Relaxed structures from a DFT study of Mo on Zn's site in Zn2SnO4 (P4122)

They can include metastable forms and reference structures, such as a clean host or a free molecule. Learned potentials proposed many of the starting structures, and made any amorphous part.

A periodic cell (MoO64Sn16Zn31, charge +1, net moment 3 μB), relaxed in HSE06 with forces of up to 0.11 eV/Å left:
112
Lattice="6.133 6.133 -8.6148 6.133 -6.133 -8.6148 -6.133 6.133 -8.6148" pbc="T T T"
O 6.049 4.576 -23.651
Zn 4.707 6.123 -23.657
O 4.551 3.208 -21.638
O 4.559 6.066 -21.583
Zn 6.136 4.749 -21.538
O 7.72 3.202 -21.447
Zn 4.576 7.685 -20.44
O 2.944 4.545 -19.482
Sn 7.573 3.07 -19.389
O 6.211 4.563 -19.438
O 2.931 1.579 -19.295
O 6.208 1.575 -19.332
O 9.062 1.587 -19.277
O 2.924 7.721 -19.287
Zn 4.594 4.592 -18.308
O 1.575 0.096 -17.269
O 7.693 0.058 -17.279
O 1.575 2.91 -17.329
O 7.714 2.937 -17.321
O 1.572 6.204 -17.283
O 1.585 9.069 -17.32
O 4.571 0.057 -17.184
O 10.689 0.095 -17.194
Sn 3.117 1.437 -17.245
Zn 6.132 1.38 -17.231
Sn 9.147 1.437 -17.218
O 4.557 6.207 -17.18
Sn 3.065 7.575 -17.229
O 4.55 2.937 -17.141
Zn 7.669 4.593 -16.154
Zn 1.551 4.607 -16.133
Zn 1.556 10.691 -16.136
O 3.201 1.587 -15.185
O 9.332 1.578 -15.167
O 3.203 7.718 -15.171
Zn 4.753 -0.003 -15.068
O -0.087 1.574 -15.124
O 6.056 1.575 -15.131
Sn 4.691 3.07 -15.073
Zn -1.385 6.142 -15.077
Zn 4.745 6.136 -15.078
O -0.072 7.71 -15.131
Sn -1.439 9.201 -15.084
O 3.203 -1.583 -14.983
O 9.338 -1.575 -14.989
Sn -1.48 3.079 -15.04
O -0.089 4.545 -15.031
O 3.196 4.544 -14.985
O 6.053 4.563 -15.025
Zn 1.581 1.553 -13.981
Zn 7.666 1.557 -13.982
Zn 1.555 7.688 -14.003
O 4.549 -2.933 -13.014
O 4.558 -0.074 -12.97
O -1.597 3.201 -13
O 4.544 3.202 -13.015
O -1.576 6.058 -12.98
O 4.556 6.059 -12.971
Sn 3.067 -1.443 -12.923
Zn 6.13 -1.381 -12.927
Sn 9.204 -1.436 -12.93
O 1.575 -0.075 -12.876
O 7.706 -0.075 -12.868
Sn 3.064 4.69 -12.924
Zn 6.128 4.749 -12.924
Zn 0.001 4.752 -12.92
O 1.573 6.059 -12.877
O 7.728 -2.932 -12.848
O 1.581 3.201 -12.833
O 7.713 3.208 -12.825
Zn -1.535 7.69 -11.866
Zn 4.55 7.686 -11.867
Zn 4.576 1.555 -11.844
O 2.935 -1.589 -10.863
O -3.207 4.559 -10.858
O 2.927 4.55 -10.864
Sn 7.61 -3.054 -10.808
O 6.22 -1.588 -10.817
Zn 1.385 0.003 -10.769
Zn 7.516 0.008 -10.77
Sn 1.44 3.065 -10.77
Sn 7.57 3.069 -10.764
O 0.074 4.558 -10.826
O 6.215 4.575 -10.811
Zn 1.378 6.13 -10.779
O 6.218 -4.56 -10.724
O 0.074 1.573 -10.718
O 2.928 1.585 -10.677
O 6.203 1.576 -10.716
Zn 4.579 -1.526 -9.715
Zn -1.545 4.561 -9.698
Zn 4.575 4.558 -9.712
O 1.574 0.075 -8.667
O 1.585 2.93 -8.71
Mo 6.132 -4.665 -8.616
O 4.558 0.071 -8.564
Zn -0.001 1.384 -8.616
Sn 3.066 1.443 -8.618
Zn 6.132 1.384 -8.616
O 4.556 -3.223 -8.519
O -1.587 2.93 -8.523
O 4.546 2.936 -8.527
Zn 1.543 4.561 -7.535
O 3.207 1.588 -6.56
O -0.076 1.573 -6.515
Sn -1.442 3.066 -6.463
O 3.187 -1.588 -6.365
O -0.076 4.558 -6.406
Zn 1.555 1.552 -5.407
Sn 3.059 -1.436 -4.303
O 1.572 -0.066 -4.265
Zn 1.425 -0.011 -2.19

A periodic cell (MoO64Sn16Zn31, net moment 2 μB), relaxed in HSE06 with forces of up to 0.21 eV/Å left:
112
Lattice="6.133 6.133 -8.6148 6.133 -6.133 -8.6148 -6.133 6.133 -8.6148" pbc="T T T"
O 6.049 4.58 -23.651
Zn 4.703 6.123 -23.655
O 4.55 3.207 -21.637
O 4.561 6.067 -21.581
Zn 6.136 4.748 -21.539
O 7.716 3.204 -21.448
Zn 4.575 7.684 -20.438
O 2.944 4.548 -19.481
Sn 7.569 3.069 -19.388
O 6.209 4.565 -19.44
O 2.929 1.575 -19.296
O 6.203 1.574 -19.33
O 9.062 1.585 -19.281
O 2.923 7.719 -19.287
Zn 4.594 4.593 -18.308
O 1.577 0.092 -17.27
O 7.687 0.051 -17.282
O 1.577 2.909 -17.329
O 7.71 2.939 -17.321
O 1.571 6.201 -17.285
O 1.584 9.069 -17.32
O 4.576 0.052 -17.181
O 10.687 0.094 -17.194
Sn 3.126 1.434 -17.244
Zn 6.132 1.382 -17.231
Sn 9.135 1.434 -17.219
O 4.558 6.207 -17.178
Sn 3.065 7.574 -17.228
O 4.554 2.938 -17.142
Zn 7.67 4.594 -16.154
Zn 1.552 4.607 -16.133
Zn 1.556 10.69 -16.134
O 3.202 1.584 -15.182
O 9.336 1.575 -15.167
O 3.202 7.717 -15.169
Zn 4.754 0 -15.067
O -0.085 1.573 -15.122
O 6.061 1.574 -15.133
Sn 4.694 3.069 -15.074
Zn -1.384 6.142 -15.076
Zn 4.747 6.136 -15.078
O -0.07 7.71 -15.134
Sn -1.439 9.201 -15.083
O 3.202 -1.582 -14.983
O 9.337 -1.575 -14.991
Sn -1.481 3.082 -15.033
O -0.086 4.547 -15.03
O 3.197 4.544 -14.986
O 6.054 4.565 -15.022
Zn 1.582 1.554 -13.981
Zn 7.671 1.557 -13.983
Zn 1.555 7.689 -14.002
O 4.549 -2.93 -13.014
O 4.559 -0.072 -12.971
O -1.595 3.202 -12.994
O 4.547 3.204 -13.015
O -1.575 6.059 -12.982
O 4.559 6.06 -12.973
O 7.725 -2.931 -12.852
Sn 3.065 -1.44 -12.922
Zn 6.131 -1.381 -12.926
Sn 9.204 -1.434 -12.929
O 1.572 -0.072 -12.874
O 7.706 -0.073 -12.866
Sn 3.065 4.692 -12.925
Zn 6.128 4.748 -12.923
Zn 0 4.752 -12.921
O 1.572 6.061 -12.876
O 1.581 3.203 -12.835
O 7.713 3.207 -12.825
Zn -1.539 7.69 -11.865
Zn 4.549 7.687 -11.868
Zn 4.575 1.556 -11.845
O 2.934 -1.589 -10.86
O -3.206 4.558 -10.856
O 2.929 4.551 -10.864
Sn 7.613 -3.052 -10.813
O 6.217 -1.588 -10.817
Zn 1.384 0.003 -10.769
Zn 7.514 0.008 -10.771
Sn 1.44 3.066 -10.77
Sn 7.569 3.068 -10.765
O 0.073 4.559 -10.829
O 6.214 4.579 -10.812
Zn 1.377 6.132 -10.78
O 6.215 -4.561 -10.726
O 0.073 1.573 -10.716
O 2.929 1.584 -10.678
O 6.2 1.576 -10.714
Zn 4.579 -1.527 -9.714
Zn -1.544 4.56 -9.698
Zn 4.575 4.558 -9.713
O 1.572 0.074 -8.67
O 1.584 2.928 -8.709
Mo 6.134 -4.669 -8.616
O 4.56 0.068 -8.563
Zn -0.001 1.387 -8.616
Sn 3.066 1.441 -8.619
Zn 6.132 1.385 -8.616
O 4.554 -3.226 -8.518
O -1.586 2.928 -8.524
O 4.547 2.936 -8.528
Zn 1.542 4.559 -7.534
O 3.208 1.586 -6.56
O -0.075 1.573 -6.516
Sn -1.442 3.065 -6.464
O 3.186 -1.586 -6.367
O -0.076 4.559 -6.404
Zn 1.556 1.551 -5.409
Sn 3.06 -1.435 -4.303
O 1.569 -0.066 -4.266
Zn 1.427 -0.01 -2.192

A periodic cell (MoO64Sn16Zn31, charge +4), relaxed in DD-RSH-CAM with forces of up to 0.33 eV/Å left:
112
Lattice="6.133 6.133 -8.6148 6.133 -6.133 -8.6148 -6.133 6.133 -8.6148" pbc="T T T"
O 5.97 4.621 -23.652
Zn 4.585 6.108 -23.51
O 4.527 3.2 -21.632
Sn 3.051 4.655 -21.498
Zn 6.125 4.735 -21.51
O 4.535 6.042 -21.535
O 7.717 3.205 -21.434
Sn 7.55 3.091 -19.395
O 2.944 4.525 -19.446
O 6.219 4.576 -19.442
O 6.213 1.58 -19.309
O 2.924 7.735 -19.272
O 2.831 1.546 -19.237
O 9.054 1.603 -19.244
Zn 4.621 4.651 -18.299
O 7.755 0.086 -17.267
O 10.859 0.17 -17.308
O 1.465 2.817 -17.304
O 7.714 2.98 -17.331
O 1.578 6.221 -17.288
O 1.59 9.068 -17.331
O 4.508 0.086 -17.195
O 1.404 0.172 -17.155
Zn 6.132 1.361 -17.231
Sn 3.166 1.536 -17.235
Sn 9.099 1.536 -17.226
O 4.56 6.242 -17.168
Sn 3.071 7.583 -17.225
O 4.55 2.981 -17.132
Zn 1.557 4.669 -16.098
Zn 1.525 10.445 -15.951
O -0.034 1.603 -15.398
O 9.433 1.546 -15.225
O 3.21 1.603 -15.217
O 6.051 1.58 -15.153
O 3.193 7.738 -15.176
Zn 4.742 -0.006 -15.066
Sn -1.479 3.137 -15.095
Sn 4.714 3.09 -15.068
Zn -1.387 6.174 -15.078
Zn 4.742 6.152 -15.085
O -0.084 7.753 -15.13
Sn -1.477 9.203 -15.074
O 3.191 -1.598 -14.957
O 9.322 -1.57 -14.951
O -0.093 4.549 -15.039
O 3.205 4.532 -14.981
O 6.044 4.576 -15.02
Zn 7.631 1.532 -13.954
Zn 1.545 7.672 -13.999
Zn 1.748 1.55 -13.884
O -1.577 3.163 -13.076
O 4.538 -2.933 -13.016
O 4.545 -0.087 -12.978
O 4.546 3.205 -13.029
Zn 6.139 4.735 -12.953
O -1.58 6.028 -12.993
O 4.558 6.042 -12.96
Sn 3.066 -1.452 -12.907
Zn 6.123 -1.394 -12.935
O 1.573 -0.091 -12.887
O 7.711 -0.105 -12.854
Zn 0.008 4.739 -12.913
Sn 3.065 4.682 -12.94
O 1.585 6.046 -12.87
O 7.708 -2.969 -12.772
O 1.593 3.2 -12.831
O 7.736 3.2 -12.83
Zn 4.383 7.683 -11.962
Zn -1.5 7.665 -11.893
Zn 4.586 1.539 -11.849
Zn -1.549 1.556 -11.799
O 2.925 -1.6 -10.866
O 2.94 4.535 -10.89
O -3.191 4.564 -10.897
Sn 7.609 -2.996 -10.753
O 6.224 -1.584 -10.809
Zn 1.389 0.019 -10.762
Zn 7.518 0.041 -10.769
Sn 1.446 3.066 -10.766
Sn 7.608 3.069 -10.773
O 0.099 4.561 -10.826
O 6.294 4.621 -10.81
Zn 1.389 6.126 -10.782
O 0.091 1.59 -10.72
O 2.938 1.605 -10.672
O 6.215 1.62 -10.718
O 6.164 -4.53 -10.449
Zn 4.606 4.312 -9.896
Zn 4.574 -1.463 -9.749
Zn -1.53 4.554 -9.702
O 1.57 0.109 -8.68
O 1.6 2.942 -8.722
Mo 6.13 -4.881 -8.616
O 4.553 0.089 -8.559
Zn -0.001 1.422 -8.616
Sn 3.059 1.45 -8.623
Zn 6.132 1.393 -8.617
O 4.665 -3.314 -8.544
O -1.602 2.942 -8.511
O 4.541 2.934 -8.516
Zn 1.51 -1.482 -7.548
Zn 1.528 4.554 -7.531
O 3.207 1.602 -6.576
O -0.093 1.59 -6.513
Sn -1.448 3.066 -6.466
O 3.187 -1.607 -6.402
O -0.101 4.561 -6.407
Zn 1.547 1.556 -5.434
Sn 3.08 -1.478 -4.351
O 1.597 -0.091 -4.312
Zn 1.545 -0.025 -2.337

A periodic cell (MoO64Sn16Zn31, charge +3, net moment 1 μB), relaxed in DD-RSH-CAM with forces of up to 0.10 eV/Å left:
112
Lattice="6.133 6.133 -8.6148 6.133 -6.133 -8.6148 -6.133 6.133 -8.6148" pbc="T T T"
O 5.988 4.61 -23.655
Zn 4.62 6.105 -23.579
O 4.529 3.203 -21.642
O 4.547 6.051 -21.57
Sn 3.063 4.674 -21.522
Zn 6.13 4.731 -21.522
O 7.717 3.207 -21.434
O 2.956 4.532 -19.467
Sn 7.562 3.078 -19.389
O 6.223 4.566 -19.437
O 2.854 1.549 -19.256
O 6.209 1.58 -19.319
O 9.045 1.592 -19.271
O 2.924 7.734 -19.274
Zn 4.618 4.623 -18.291
O 7.727 0.068 -17.276
O 10.797 0.168 -17.314
O 1.519 2.838 -17.314
O 7.732 2.943 -17.331
O 1.578 6.223 -17.285
O 1.594 9.074 -17.33
O 4.537 0.068 -17.187
Zn 6.132 1.372 -17.231
Sn 3.135 1.461 -17.224
Sn 9.129 1.461 -17.238
O 4.555 6.234 -17.173
Sn 3.069 7.585 -17.224
O 1.466 0.167 -17.149
O 4.532 2.943 -17.131
Zn 1.552 4.653 -16.107
Zn 1.533 10.601 -16.06
O -0.025 1.622 -15.36
O 9.41 1.549 -15.206
O 3.219 1.592 -15.192
O 3.198 7.731 -15.175
Zn 4.754 -0.007 -15.057
O 6.054 1.58 -15.143
Sn -1.502 3.121 -15.079
Sn 4.702 3.078 -15.073
Zn 4.739 6.145 -15.083
Zn -1.392 6.167 -15.077
O -0.088 7.738 -15.131
Sn -1.463 9.204 -15.083
O 3.194 -1.594 -14.964
O 9.326 -1.575 -14.967
O -0.108 4.54 -15.046
O 3.199 4.53 -14.977
O 6.04 4.566 -15.025
Zn 7.65 1.538 -13.965
Zn 1.545 7.681 -14.003
Zn 1.7 1.551 -13.917
O -1.592 3.178 -13.059
O 4.539 -2.934 -13.016
O 4.551 -0.093 -12.966
O 4.547 3.207 -13.028
O -1.584 6.031 -12.989
O 4.558 6.044 -12.96
Sn 3.064 -1.451 -12.915
Zn 6.127 -1.398 -12.925
O 1.573 -0.089 -12.888
O 7.714 -0.102 -12.858
Zn 0.004 4.735 -12.922
Sn 3.067 4.682 -12.932
Zn 6.134 4.731 -12.94
O 1.581 6.04 -12.882
O 7.723 -2.955 -12.788
O 1.592 3.199 -12.831
O 7.734 3.203 -12.82
Zn -1.519 7.67 -11.882
Zn 4.431 7.684 -11.931
Zn 4.586 1.548 -11.845
Zn -1.549 1.55 -11.81
O 2.931 -1.603 -10.871
O 2.937 4.539 -10.884
O -3.195 4.558 -10.88
Sn 7.633 -3.012 -10.768
O 6.239 -1.594 -10.801
Zn 1.392 0.012 -10.764
Zn 7.523 0.034 -10.77
Sn 1.45 3.065 -10.769
Sn 7.594 3.071 -10.765
O 0.093 4.552 -10.835
O 6.275 4.61 -10.807
Zn 1.377 6.126 -10.791
O 0.091 1.585 -10.723
O 2.932 1.598 -10.673
O 6.219 1.605 -10.716
O 6.156 -4.511 -10.488
Zn 4.598 4.468 -9.788
Zn 4.579 -1.48 -9.74
Zn -1.526 4.55 -9.698
O 1.575 0.101 -8.675
O 1.595 2.932 -8.724
Mo 6.132 -4.763 -8.616
O 4.553 0.09 -8.563
Zn -0.001 1.411 -8.616
Zn 6.132 1.402 -8.616
Sn 3.062 1.452 -8.623
O 4.612 -3.295 -8.534
O -1.597 2.932 -8.509
O 4.537 2.941 -8.518
Zn 1.513 -1.51 -7.556
Zn 1.524 4.55 -7.535
O 3.206 1.601 -6.573
O -0.093 1.585 -6.51
Sn -1.453 3.065 -6.464
O 3.174 -1.601 -6.381
O -0.095 4.552 -6.398
Zn 1.547 1.55 -5.423
Sn 3.068 -1.459 -4.325
O 1.584 -0.082 -4.278
Zn 1.511 -0.028 -2.268

A periodic cell (MoO64Sn16Zn31, charge +2, net moment 2 μB), relaxed in DD-RSH-CAM:
112
Lattice="6.133 6.133 -8.6148 6.133 -6.133 -8.6148 -6.133 6.133 -8.6148" pbc="T T T"
O 6.015 4.586 -23.652
Zn 4.659 6.111 -23.635
O 4.536 3.207 -21.644
O 4.554 6.056 -21.59
Sn 3.071 4.686 -21.539
Zn 6.134 4.735 -21.532
O 7.724 3.205 -21.433
Zn 4.582 7.68 -20.433
O 2.952 4.535 -19.484
Sn 7.577 3.073 -19.388
O 6.229 4.56 -19.436
O 2.892 1.568 -19.269
O 6.218 1.581 -19.324
O 9.058 1.59 -19.268
O 2.923 7.73 -19.276
Zn 4.611 4.609 -18.299
O 7.713 0.068 -17.276
O 1.54 2.871 -17.322
O 7.738 2.935 -17.331
O 1.578 6.221 -17.282
O 1.593 9.069 -17.332
O 1.51 0.135 -17.23
O 4.549 0.07 -17.186
O 10.746 0.127 -17.222
Mo 0.006 1.432 -17.233
Sn 3.122 1.448 -17.232
Zn 6.133 1.383 -17.23
Sn 9.146 1.441 -17.231
O 4.553 6.228 -17.177
Sn 3.067 7.583 -17.226
O 4.531 2.937 -17.131
Zn 7.654 4.608 -16.164
Zn 1.546 4.637 -16.114
Zn 1.541 10.648 -16.104
O -0.053 1.62 -15.25
O 3.205 1.591 -15.195
O 9.369 1.572 -15.194
O 3.2 7.727 -15.178
Zn 4.748 -0.005 -15.064
O 6.045 1.581 -15.138
Sn -1.499 3.099 -15.053
Sn 4.688 3.074 -15.073
Zn 4.736 6.141 -15.079
Zn -1.396 6.154 -15.075
O -0.088 7.724 -15.129
Sn -1.454 9.201 -15.082
O 3.196 -1.593 -14.971
O 9.333 -1.581 -14.976
O -0.112 4.54 -15.037
O 3.196 4.534 -14.973
O 6.036 4.561 -15.026
Zn 7.658 1.547 -13.979
Zn 1.617 1.555 -13.963
Zn 1.549 7.682 -14
O 4.541 -2.932 -13.021
O 4.552 -0.092 -12.969
O -1.601 3.191 -13.032
O 4.541 3.206 -13.029
O -1.585 6.037 -12.98
O 4.555 6.046 -12.962
Sn 3.064 -1.449 -12.922
Zn 6.129 -1.393 -12.929
O 1.576 -0.087 -12.886
O 7.715 -0.095 -12.868
Zn 0.002 4.738 -12.919
Sn 3.066 4.684 -12.924
Zn 6.129 4.735 -12.93
O 1.578 6.041 -12.878
O 7.731 -2.942 -12.814
O 1.59 3.201 -12.827
O 7.727 3.208 -12.817
Zn -1.526 7.679 -11.869
Zn 4.51 7.687 -11.886
Zn 4.581 1.549 -11.847
O 2.936 -1.6 -10.874
O 2.934 4.539 -10.876
O -3.204 4.555 -10.871
Sn 7.63 -3.031 -10.792
O 6.243 -1.59 -10.811
Zn 1.395 0.008 -10.769
Zn 7.526 0.023 -10.773
Sn 1.451 3.064 -10.77
Sn 7.584 3.07 -10.765
O 0.092 4.55 -10.829
O 6.249 4.59 -10.808
Zn 1.382 6.127 -10.784
O 0.091 1.581 -10.722
O 2.93 1.593 -10.67
O 6.219 1.593 -10.719
O 6.176 -4.507 -10.594
Zn 4.586 -1.498 -9.733
Zn 4.588 4.521 -9.738
Zn -1.532 4.556 -9.697
O 1.577 0.094 -8.671
O 1.594 2.928 -8.723
O 4.553 0.086 -8.566
Zn -0.001 1.402 -8.616
Sn 3.064 1.449 -8.622
Zn 6.131 1.398 -8.616
O 4.602 -3.27 -8.527
O -1.596 2.929 -8.51
O 4.538 2.935 -8.515
Zn 1.53 4.555 -7.537
O 3.208 1.595 -6.572
O -0.093 1.582 -6.511
Sn -1.454 3.064 -6.463
O 3.179 -1.599 -6.365
O -0.095 4.551 -6.405
Zn 1.549 1.548 -5.415
Sn 3.061 -1.447 -4.31
O 1.577 -0.077 -4.26
Zn 1.472 -0.02 -2.218

A periodic cell (MoO64Sn16Zn31, charge +1, net moment 3 μB), relaxed in DD-RSH-CAM with forces of up to 0.12 eV/Å left:
112
Lattice="6.133 6.133 -8.6148 6.133 -6.133 -8.6148 -6.133 6.133 -8.6148" pbc="T T T"
Zn 4.695 6.121 -23.656
O 4.542 3.206 -21.647
O 4.553 6.048 -21.582
Zn 6.136 4.736 -21.537
O 7.728 3.201 -21.436
Zn 4.582 7.678 -20.441
O 2.943 4.536 -19.492
Sn 7.583 3.07 -19.389
O 6.229 4.557 -19.435
O 2.93 1.588 -19.282
O 6.226 1.581 -19.334
O 9.064 1.595 -19.267
O 2.926 7.729 -19.277
Zn 4.599 4.598 -18.308
O 1.577 0.114 -17.271
O 7.701 0.078 -17.277
O 1.578 2.91 -17.337
O 7.724 2.936 -17.332
O 1.578 6.223 -17.281
O 1.594 9.07 -17.332
O 4.563 0.078 -17.185
O 10.687 0.114 -17.192
Sn 3.113 1.447 -17.243
Zn 6.132 1.393 -17.231
Sn 9.151 1.447 -17.219
O 4.552 6.225 -17.182
Sn 3.065 7.585 -17.23
O 4.54 2.936 -17.13
Zn 7.665 4.598 -16.154
Zn 1.546 4.616 -16.131
Zn 1.549 10.697 -16.136
O 3.2 1.595 -15.195
O 9.334 1.588 -15.18
O 3.202 7.726 -15.182
Zn 4.74 -0.004 -15.069
O -0.105 1.579 -15.13
O 6.037 1.581 -15.129
Sn 4.681 3.07 -15.073
Zn -1.398 6.142 -15.077
Zn 4.734 6.136 -15.079
O -0.089 7.715 -15.129
Sn -1.449 9.201 -15.082
O 3.202 -1.592 -14.972
O 9.338 -1.583 -14.977
Sn -1.488 3.078 -15.043
O -0.107 4.54 -15.031
O 3.195 4.536 -14.974
O 6.035 4.557 -15.028
O -0.101 10.701 -15.036
Zn 1.573 1.547 -13.98
Zn 7.661 1.55 -13.984
Zn 1.55 7.682 -14.003
O 4.54 -2.934 -13.025
O 4.553 -0.091 -12.969
O -1.604 3.2 -13.014
O 4.535 3.201 -13.027
O -1.581 6.04 -12.978
O 4.551 6.041 -12.971
Sn 3.067 -1.453 -12.923
Zn 6.13 -1.393 -12.929
Sn 9.203 -1.446 -12.929
O 1.58 -0.092 -12.877
O 7.712 -0.093 -12.869
Zn 0.001 4.74 -12.919
Sn 3.064 4.68 -12.925
Zn 6.128 4.736 -12.926
O 1.578 6.041 -12.878
O 7.735 -2.933 -12.834
O 1.59 3.199 -12.822
O 7.722 3.206 -12.815
Zn -1.53 7.683 -11.864
Zn 4.558 7.68 -11.867
Zn 4.581 1.549 -11.844
O 2.936 -1.596 -10.873
O 2.929 4.541 -10.875
O -3.207 4.55 -10.87
Sn 7.618 -3.054 -10.805
O 6.237 -1.593 -10.816
Zn 1.397 0.004 -10.769
Zn 7.529 0.009 -10.77
Sn 1.45 3.066 -10.77
Sn 7.58 3.068 -10.766
O 0.091 4.552 -10.824
O 6.232 4.568 -10.812
Zn 1.39 6.13 -10.778
O 6.236 -4.554 -10.718
O 0.091 1.579 -10.719
O 2.929 1.594 -10.665
O 6.22 1.582 -10.718
Zn 4.585 -1.517 -9.716
Zn -1.539 4.569 -9.697
Zn 4.582 4.564 -9.712
O 1.579 0.093 -8.665
O 1.593 2.931 -8.721
Mo 6.132 -4.655 -8.616
O 4.553 0.09 -8.566
Zn -0.001 1.397 -8.616
Zn 6.132 1.398 -8.616
Sn 3.066 1.453 -8.617
O 4.553 -3.223 -8.51
O -1.595 2.931 -8.512
O 4.537 2.937 -8.516
Zn 1.537 4.569 -7.535
O 3.205 1.596 -6.57
O -0.093 1.579 -6.514
Sn -1.452 3.066 -6.463
O 3.188 -1.597 -6.355
O -0.093 4.552 -6.409
Zn 1.548 1.545 -5.407
Sn 3.06 -1.446 -4.303
O 1.578 -0.085 -4.266
Zn 1.436 -0.013 -2.192

A periodic cell (MoO64Sn16Zn31, net moment 2 μB), relaxed in DD-RSH-CAM with forces of up to 0.22 eV/Å left:
112
Lattice="6.133 6.133 -8.6148 6.133 -6.133 -8.6148 -6.133 6.133 -8.6148" pbc="T T T"
O 6.032 4.577 -23.654
Zn 4.694 6.126 -23.659
O 4.543 3.211 -21.649
O 4.556 6.055 -21.586
Zn 6.136 4.741 -21.54
O 7.723 3.208 -21.439
Zn 4.58 7.681 -20.439
O 2.942 4.536 -19.491
Sn 7.578 3.074 -19.391
O 6.224 4.561 -19.44
O 2.933 1.586 -19.29
O 6.221 1.581 -19.332
O 9.056 1.595 -19.267
O 2.922 7.726 -19.277
Zn 4.599 4.599 -18.307
O 1.57 0.117 -17.274
O 7.698 0.073 -17.28
O 1.575 2.894 -17.328
O 7.717 2.938 -17.331
O 1.576 6.216 -17.281
O 1.591 9.068 -17.33
O 4.569 0.07 -17.183
O 10.696 0.118 -17.205
Sn 3.121 1.444 -17.245
Zn 6.132 1.392 -17.231
Sn 9.147 1.448 -17.216
O 4.552 6.224 -17.179
Sn 3.064 7.582 -17.228
O 4.548 2.937 -17.131
Zn 7.663 4.6 -16.154
Zn 1.546 4.609 -16.131
Zn 1.549 10.698 -16.139
O 3.208 1.59 -15.194
O 9.333 1.58 -15.171
O 3.202 7.725 -15.18
Zn 4.745 -0.004 -15.067
O -0.087 1.584 -15.143
O 6.043 1.58 -15.13
Sn 4.686 3.071 -15.071
Zn -1.394 6.143 -15.077
Zn 4.736 6.136 -15.077
O -0.088 7.718 -15.131
Sn -1.446 9.205 -15.086
O 3.201 -1.589 -14.976
O 9.338 -1.58 -14.982
Sn -1.488 3.078 -15.047
O -0.106 4.541 -15.031
O 3.196 4.537 -14.975
O 6.039 4.559 -15.022
Zn 1.585 1.55 -13.98
Zn 7.661 1.549 -13.979
Zn 1.55 7.685 -14.003
O 4.542 -2.934 -13.022
O 4.556 -0.089 -12.969
O -1.604 3.202 -13.015
O 4.539 3.205 -13.024
O -1.58 6.043 -12.981
O 4.551 6.044 -12.971
Sn 3.069 -1.45 -12.925
Zn 6.129 -1.397 -12.925
Sn 9.205 -1.439 -12.932
O 1.581 -0.088 -12.877
O 7.709 -0.093 -12.864
Zn 0.001 4.741 -12.921
Sn 3.063 4.684 -12.924
Zn 6.128 4.738 -12.922
O 1.576 6.046 -12.878
O 7.734 -2.932 -12.832
O 1.589 3.201 -12.824
O 7.722 3.209 -12.814
Zn -1.53 7.685 -11.868
Zn 4.549 7.679 -11.864
Zn 4.582 1.551 -11.845
O 2.934 -1.594 -10.874
O 2.928 4.543 -10.874
O -3.207 4.551 -10.866
Sn 7.615 -3.06 -10.799
O 6.234 -1.599 -10.813
Zn 1.395 0.005 -10.769
Zn 7.524 0.005 -10.768
Sn 1.448 3.065 -10.771
Sn 7.577 3.067 -10.763
O 0.089 4.553 -10.828
O 6.231 4.57 -10.812
Zn 1.387 6.131 -10.78
O 6.224 -4.564 -10.707
O 0.088 1.58 -10.718
O 2.929 1.592 -10.669
O 6.218 1.58 -10.716
Zn 4.583 -1.523 -9.714
Zn -1.538 4.564 -9.697
Zn 4.581 4.561 -9.715
O 1.578 0.091 -8.668
O 1.591 2.929 -8.721
Mo 6.129 -4.663 -8.614
O 4.553 0.085 -8.565
Zn -0.001 1.398 -8.616
Sn 3.065 1.45 -8.62
Zn 6.132 1.396 -8.616
O 4.557 -3.234 -8.512
O -1.594 2.927 -8.511
O 4.539 2.935 -8.518
Zn 1.536 4.566 -7.537
O 3.209 1.596 -6.571
O -0.092 1.579 -6.514
Sn -1.452 3.066 -6.46
O 3.187 -1.595 -6.356
O -0.09 4.551 -6.405
Zn 1.55 1.547 -5.407
Sn 3.059 -1.44 -4.3
O 1.575 -0.08 -4.262
Zn 1.437 -0.012 -2.189
